DFT results

Q: What does DD-PBE0 on HSE06 geometries give for Mg on Hf's site next to interstitial H in HfO2 (space group Pca21) (charge 0, spin 1/2, about C1 symmetry, nucleus: Hf with 7 O at 2.02 to 2.27 Å, 2.27 Å from the atom with the most spin) (remark: this charge is never the stable one; the electron may be partly the host's own)?
A: The atomic spin population (Voronoi partitioning) is -0.011 electrons.

Q: What does HSE give for Sn on Si's site next to interstitial Co in diamond cubic Si (space group Fd-3m) (charge +1, spin 1, about C2v symmetry, nucleus: Sn with 4 Si at 2.52 to 2.57 Å and 1 Co at 2.85 Å, part of the defect, 2.85 Å from the atom with the most spin)?
A: The atomic spin population (Voronoi partitioning) is -0.014 electrons, the PAW-sphere s spin population of the atom is 0.001 electrons, the p-projected spin magnetization within the atom's PAW sphere is -0.012 electrons, the N_d↑ − N_d↓ in the atom's PAW sphere is 0.003 electrons and the f-electron spin density integrated over the atomic PAW sphere is 0.001 electrons.

Task: estimate the DD-PBE0 on HSE06 geometries result for substitutional chromium on the silicon site (CrSi) in 3C-CSi (3C polytype, charge +1, spin 1/2, about D2d symmetry, nucleus: Cr with 4 C at 1.89 to 1.90 Å, part of the defect and with the most spin).
Answer: atomic spin population (Voronoi partitioning) 1.181 electrons

Task: estimate the DD-PBE0 on HSE06 geometries result for the gallium–hydrogen complex (Ga_Hf–H_i) in HfO4Zr (space group Pc) (polar orthorhombic phase, Hf and Zr in alternate (001) planes, charge +1, spin 1/2, about C1 symmetry, nucleus: Hf with 7 O at 2.02 to 2.23 Å, 2.02 Å from the atom with the most spin) (remark: a lower, rearranged state exists).
Answer: atomic spin population (Voronoi partitioning) -0.017 electrons

Task: estimate the r²SCAN on HSE06 geometries result for the silicon–zinc complex (SiAl–ZnAl) in alpha-Al2O3 (charge -1, spin 1/2, about C1 symmetry, nucleus: Si with 3 O at 1.68 to 1.74 Å, part of the defect and with the most spin) (remark: this charge is never the stable one).
Answer: atomic spin population (Voronoi partitioning) 0.514 electrons